DFT results

Q: What does rigid-ion Morse (force field) give for orthorhombic ordered Ba2Si0.5Ge0.5O4 (space group Pmn2_1) (P = 4 GPa)?
A: The mean atomic volume is 16.1 Å^3/atom.

Task: estimate the GGA-PBEsol result for rhombohedral ordered Li2S0.5Se0.5 (space group R-3m).
Answer: stiffness matrix element C13 17.82 GPa, stiffness matrix element C33 80.06 GPa, stiffness matrix element C44 29.45 GPa, νH 0.193, longitudinal sound velocity vl (polycrystalline) 5.751 km s⁻¹ and polycrystalline transverse sound velocity 3.549 km s⁻¹

Q: What does SevenNet-l3i5 (machine-learned potential) give for TaTi2Mo3Al2 (space group C2)?
A: The K0 is 168 GPa.

Q: What does GGA-PBEsol give for tetragonal W2IrRh (space group I4/mmm)?
A: The Debye temperature from elastic constants is 431.2 K.